Calculated properties

[PET-MAD-S 1.6+D3(BJ) (machine-learned potential)] Pt₄SeS₅Te₂, 2D sheet: E_mix (reference: Pt₂Se₃Te and Pt₂S₃Te sheets of the same type) = 7.630 meV/atom
[PET-MAD-S 1.6+D3(BJ) (machine-learned potential)] Pt₄Se₅STe₂, 2D sheet: E_mix (reference: Pt₂Se₃Te and Pt₂S₃Te sheets of the same type) = 0.985 meV/atom